Computed values

When a neutral germanium-site vacancy (9-fold site) in SrSc₂HfGe₂ in I4mm (cell size N_atoms = 30) is calculated with DFT-PBE, the average outward breathing displacement of the defect's nearest neighbours is 0.044 Å and the largest host-atom relaxation distance is 0.546 Å.

When a substitutional bismuth impurity at the tellurium site (site 1 of 5) in WMo₃Se₃Te₅ in P3m1 (sublattice concentration 1/15) is calculated with optB88-vdW, the theoretical highest occupied to lowest unoccupied eigenvalue gap is 0.000 eV.